[DFT (PBEsol)] potassium metaantimonate (space group R3̄, No. 148): G_VRH = 34.17 GPa, Young's modulus (Voigt–Reuss–Hill average) = 88.48 GPa, C11 = 171.6 GPa, C12 = 81.48 GPa, C13 = 27.94 GPa
[DFT (PBE)] Al₄P₃Sb (space group P4̄3m, No. 215): G_VRH = 40.99 GPa, Young's modulus (Voigt–Reuss–Hill average) = 103.2 GPa, highest Γ-point phonon frequency of the simulation cell = 398.0 cm-1, energy of mixing ΔE_mix (reference states: AlSb and AlP, both in space group F4̄3m) = 64.00 meV atom⁻¹, Poisson's ratio (Hill) = 0.260, empirically predicted hardness HV = 6.189 GPa